ωB97M-V//ωB97X-D3(BJ) gives the gas-phase ion-pair formation e⁻ + Mo(allyl)2 → Mo(allyl)⁺ + allyl⁻ + e⁻ (remark: not checked against measurements; a ground state's spin is unsure) a thermochemical threshold energy at 0 K of 8.60 eV.

LC-ωPBE-D3(BJ)/SMD//B3LYP-D4 predicts that the Si-Si cleavage reaction between F⁻(aq) and the Si(SiH3)3-SiH3 cluster model of silicon (3 extra explicit H2O, [etchant] = 1 M, direct route, no adduct) (remark: this method missed its lab check; the change with temperature is unreliable) has a log10 of the Eyring rate per bond in s⁻¹ (80 °C, 1 mol/L of etchant) of -11.3.

HSE06 gives a pair made of a vacant oxygen site and a vacant zinc site in wurtzite zinc oxide in P63mc, #186 (charge +1, spin 1/2, about C1 symmetry, nucleus: Zn with 4 O at 1.93 to 2.00 Å, 2.0 Å from the atom with the most spin, the higher in isotropic coupling's size of 2 such) (remark: the isotropic part lacks core polarization) an isotropic ⁶⁷Zn hyperfine coupling a of -18.8 MHz and an axial ⁶⁷Zn hyperfine coupling b (A∥ = a + 2b) of 2.37 MHz.

PBE0-D3(BJ) predicts that the gas-phase reaction CdEt → Cd + Et has a bond dissociation enthalpy at 298 K of 30.1 kJ/mol and a reaction entropy at 298 K and 1 bar of 113 J/(mol K).

optB88-vdW//r²SCAN+rVV10 gives a full inhibitor layer of butylphosphonic acid (bound by BuPO3H2 + OH* → PC4H10O3* + H2O) on amorphous SiO2 surface with an OH density of 4.1 nm⁻² (1.45 nm² supercell, coverage of 3.4 molecules/nm²) (remark: r2SCAN+rVV10 missed its lab check on layers' densities and losses; one patch of a glass that a learned potential made; the reference surface relaxed to a lower form; the slab has a lower form) a mean reaction energy per molecule of -0.87 eV and a reaction energy of putting back the most weakly held molecule of -0.92 eV.

ωB97M-V/SMD//B3LYP-D4 predicts that the aqueous cleavage of the B-O bond of B(OH)F-OSi(OH)3 (a cluster model of borosilicate glass) by H3PO4 (3 further explicit waters, etchant at 1 mol/L, associative path) (remark: this method missed its lab check) has an electronic energy of the product complex relative to the separated reactants of -56.0 kJ/mol.

r²SCAN ΔSCF on r²SCAN+rVV10 geometries gives a surface N atom (bonded to 3 Ga, and to In of the adsorbate; level with the adsorbate-free surface's top heavy atom) beside reacted InMe3 (split into CH3In (on Ga and N), CH3 (on N) and CH3 (on Ga)) on clean (10-10) surface of GaN (adsorbate coverage of 1.01 per nm²) (remark: its lab check passed, but had no case like this; other products may be lower) a core-level N 1s binding energy (from the vacuum level of the adsorbate-free surface, calibrated to one measured line) of 401.77 eV, a core-level N 1s binding-energy shift (relative to the substrate's own line) of -0.02 eV, an initial-state part of the N 1s shift (relative to the substrate's own line) of 0.07 eV and a final-state (screening) part of the N 1s shift (relative to the substrate's own line) of -0.09 eV.

ωB97M-V//ωB97X-D3(BJ) gives the gas-phase dissociative electron attachment e⁻ + C4F10 → n-C3F7⁻ + CF3 (parent molecule: decafluorobutane) (remark: not checked against measurements) a thermochemical threshold energy at 0 K of 1.89 eV.

ωB97M-V//ωB97X-D3(BJ) predicts that gaseous WOBr (name: bromooxotungsten) (remark: not checked against measurements) has a vertical ionization energy of 8.96 eV, an adiabatic ionization energy of 8.42 eV and a vertical electron affinity of 1.89 eV.

HSE06 + Boltzmann transport with a constant relaxation time gives Li2PdAl in F-43m (r2SCAN structure) (remark: the same calculation in r2SCAN missed its lab check on Hall coefficients for a constant mean free path; the mean Hall coefficient's sign depends on the scattering that is assumed) an ordinary weak-field Hall coefficient at 295 K (negative if electron-like) of 0.423 ×10⁻¹⁰ m³/C.

HSE06 ΔSCF on r²SCAN geometries predicts that a Ga atom (neighbours O at 1.79, 1.85 and 1.89 Å; H at 1.61 Å; nearest metal Ga at 2.99 Å; 1.61 Å from the defect) at an O vacancy holding one H (charge +1; as H on metal; the missing O was bonded to 1 In, 1 Ga and 2 Zn; nearest metals Ga at 1.9 Å, Zn at 2.3 Å, Zn at 2.4 Å, In at 2.5 Å and Zn at 3.2 Å) in InGaZnO4 in the amorphous phase (remark: not checked against measurements; a learned potential made the glass; without the cell's charged background, about 0.2 eV higher per unit of positive charge) has a core-level Ga 2p binding-energy shift (relative to its element's mean in the defect-free film) of -0.09 eV.

r²SCAN-D4//ωB97X-D3(BJ) predicts that gaseous CoF4 (name: cobalt tetrafluoride) (remark: not checked against measurements; the double hybrid and the other functionals disagree; a ground state's spin is unsure) has an adiabatic ionization energy of 14.09 eV.